r2SCAN, of the electrons alone, at long wavelengths run on rhombohedral Cs4CaMg3F12 in R-3m finished: index of refraction (n) = 1.491, double refraction = 0.008
derived from perturbation theory for the dielectric response (r2SCAN) run on 3R-WS2 in R3m finished: maximum principal refractive index n_max = 3.65, average Born effective charge of W = -0.37 e
r2SCAN+D4 run on orthorhombic Te2O3F2 in Pmn21 finished: net spin moment = 0.00 μB per atom
r²SCAN run on Lu3ScPb2Te2 in P3m1 finished: net spin moment = 0.00 μB per atom
r²SCAN run on monoclinic Ag2HgI4 in P21 finished: D_calc = 5.69 g/cm3, energy above the convex hull of competing phases = 29 meV atom⁻¹, cohesive energy (E_coh) = 1.91 eV atom⁻¹; vs observed: Ag2HgI4 (α (tetragonal)): density 6.02 g/cm³
r2SCAN+rVV10 run on rhombohedral KNaNb2O6 in R3 finished: D_calc = 4.57 g/cm3, energy above the convex hull of competing phases = 14 meV atom⁻¹, cohesive energy (E_coh) = 6.06 eV atom⁻¹; vs observed: K0.5Na0.5NbO3 (alloy, Amm2): density 4.46 g/cm³ (hot-pressed, dense ceramic)
r²SCAN run on monoclinic Ca2Mg2WSb2O12 in C2/m finished: V/N = 13.1 A^3/atom
r2SCAN+rVV10 with independent particles and HSE06's gap, where absorption reaches 1 per μm run on tetragonal K2MgH4 in I4/mmm, gap: HSE06, wavelength: 589, thickness: 500 (remark: by direct transitions alone, 0.41 eV above the indirect gap) finished: absorption onset (α = 1 μm⁻¹) = 4.96 eV
r2SCAN+rVV10, averaged at 300 K run on tetragonal KAuTe2 in P4/mbm finished: mean hole effective mass mh* = 1.10 mₑ
PBEsol run on Pd2As in Fm-3m finished: D_calc = 9.65 g/cm3, density of states at the Fermi energy = 0.67 per eV per atom; vs observed: Pd2As (palladoarsenide, P2/m): density 10.4 g/cm³
r²SCAN run on PdH in P3m1 finished: net spin moment = 0.00 μB per atom
r²SCAN run on MgTi2NH in P3m1 finished: V/N = 11.9 A^3/atom